Calculated properties

Task: estimate the PET-MAD-S 1.6 (machine-learned potential) result for TaNb2W3C5 in Cm.
Answer: transverse sound velocity vt of the polycrystalline aggregate 3.257 km s⁻¹ and elastic Debye temperature θD 480.6 K

Task: estimate the MACE-MPA-0 (machine-learned potential) result for MgCd3Pb2O8 in R-3m.
Answer: transverse sound velocity vt of the polycrystalline aggregate 2.274 km s⁻¹ and elastic Debye temperature θD 312.1 K

Task: estimate the PET-MAD-S 1.6 (machine-learned potential) result for Zn2In3GaTe8 in C2.
Answer: transverse sound velocity vt of the polycrystalline aggregate 1.801 km s⁻¹ and elastic Debye temperature θD 184.9 K

Q: What does MACE-MPA-0 (machine-learned potential) give for HfSnGe2O8 in C222?
A: The transverse sound velocity vt of the polycrystalline aggregate is 3.126 km s⁻¹ and the elastic Debye temperature θD is 447.9 K.